Calculated properties

The (001) surface of Mo4GaS8 in F-43m (4.9 Å film) was studied in PBE, where its average nearest-neighbor distance equals 2.325 Å, its height difference between the highest and lowest nuclei in the film equals 2.855 Å and its shortest interatomic contact equals 2.316 Å. The (10-10) facet of LiZrTa in P6<sub>3</sub>/mmc, #194 (d<sub>slab</sub> = 8.2 Å) was studied in optB88-vdW, where its electronic DOS in a window of about ±0.2 eV centered on the Fermi energy equals 0.889 states/eV per atom. Within PET-OMAD-S (machine-learned potential), Ag<sub>2</sub>Cu<sub>2</sub>ZnCd in Imm2, #44 is found to have a volume of 15.8 Å^3/atom. Bi substituting for Ge (6-fold site) in ZrGe3Si2N8 in Imm2 (1 in 6) was studied in PBEsol (remark: doubtful: it includes the strain energy of another functional's geometry), where its energy of substitution equals 4.48 eV. Within LDA, the (010) facet of hafnium(IV) silicate (HfSiO<sub>4</sub>) in Cmmm, #65 (d<sub>slab</sub> = 6.5 Å) is found to have an electron affinity of 5.84 eV. Within LDA, HfVS<sub>4</sub> in Pc, #7 is found to have a net magnetic moment μ of 0.17 μB per atom. A sheet of GeBi2Te4 in R-3m (2 layers) was studied in rev-vdW-DF2, where its electron affinity equals 4.39 eV. Within PBEsol, Cd<sub>2</sub>AsI in R3m, #160 is found to have a minimum optical phonon frequency ω<sub>min</sub> at the Γ point (imaginary modes negative) of 28.88 cm^-1. Within PBEsol, Hf<sub>2</sub>GeSi<sub>3</sub>N<sub>8</sub> in Cm, #8 is found to have a calculated band gap of 1.94 eV. Within PBE+D3(BJ), Bi<sub>4</sub>Sb<sub>2</sub>Te<sub>9</sub> in C2/m, #12 is found to have an average interlayer distance d of 10.06 Å. Within LDA, ordered Zr<sub>0.5</sub>Ti<sub>0.5</sub>Cl<sub>3</sub> in P-31m, #162 (remark: doubtful) is found to have an electronic DOS in a window of about ±0.4 eV centered on the Fermi energy of 0.388 states/eV per atom and a spin polarisation near the Fermi level of 57.59 %. Within PBE0, the (110) facet of ordered Ge<sub>0.5</sub>Si<sub>0.5</sub>O<sub>2</sub> in I4<sub>1</sub>md, #109 (d<sub>slab</sub> = 4.3 Å) is found to have a calculated band gap of 5.77 eV.